First-principles data

GW (G0W0 from PBEsol) run on rock-salt ScSe in Fm-3m, No. 225, biaxial ε∥ = -3%, (111) plane finished: DOS near EF (about ±0.2 eV) = 0.531 states/eV per atom, mean magnitude of the group velocity on the Fermi surface = 7.067 10⁵ m/s
DFT (r2SCAN) run on RuZrSi in P-62m, No. 189, uniaxial ε_[11-20] = +4.5%, ε⊥ = 0 finished: DOS near EF (about ±0.2 eV) = 0.459 states/eV per atom, total energy per atom referenced to zero strain = 31.23 meV atom⁻¹, uniaxial stress (tension positive) = 13.41 GPa
rev-vdW-DF2 run on 4Ha-TaSe2, biaxial ε∥ = +3%, (0001) plane finished: DOS near EF (about ±0.4 eV) = 0.710 states/eV per atom, total energy per atom referenced to zero strain = 22.75 meV atom⁻¹, average of the two in-plane principal stresses (tension taken as positive) = 5.414 GPa
DFT (r2SCAN) run on Al3CoAg2 in P4/mmm, No. 123 finished: DOS near EF (about ±0.2 eV) = 0.196 states/eV per atom, spin polarization near the Fermi level = -10.34 %, G_VRH = 45.25 GPa, Hill-averaged Young's modulus = 121.3 GPa, elastic stiffness c11 = 185.2 GPa, elastic stiffness c12 = 87.34 GPa
DFT (r2SCAN) run on Ga2ScBN4 in R3m, No. 160, keeping the ScAl2BN4 lattice finished: direction-averaged hole mass mh (harmonic mean) = 0.665 m_0
MACE-MPA-0 (machine-learned potential) run on GaNiSi2O6 in R3, No. 146, R3 site ordering, fraction of unlike pairs = 100% finished: V/N = 9.0 Å^3/atom
DFT-PBEsol run on AuCoS2 in R-3m finished: bulk modulus K = 126 GPa
PET-OMat-S (machine-learned potential) run on Hg4P6N12S in I-43m, No. 217 finished: polycrystalline longitudinal elastic wave velocity vl = 6.176 km/s, S-wave velocity of the polycrystalline material = 3.261 km/s, Debye temperature ΘD from the average sound velocity = 452.5 K